Calculated properties

Calculations on triclinic Ga7 Ni1 O28 Si8 (space group P1) with PBE0 yield a calculated band-gap energy of 3.6 eV.